Computed values

Bi7C12La21Mn8 [Fm-3m] | r2SCAN meta-GGA | L* 69 | a* value -2 | b* 0.00 | CIELAB chroma C* 2